Computed values

gaseous V(SiH3)3⁺, quartet, rearranged, cation of: tris(silyl)vanadium | ωB97X-D3(BJ) | distance between the closest pair of vanadium and silicon atoms: 2.514 Å